Calculated properties

NaAg3C2O6 [#164] / r2SCAN (remark: doubtful: the cell and its end members may not have kept one structure) / mixing enthalpy with respect to P63/mmc Na2CO3 and P63/mmc Ag2CO3 -17.99 meV per atom
Na3AgC2O6 [P-6m2] / r2SCAN (remark: doubtful: the cell and its end members may not have kept one structure) / mixing enthalpy with respect to P63/mmc Na2CO3 and P63/mmc Ag2CO3 -13.57 meV per atom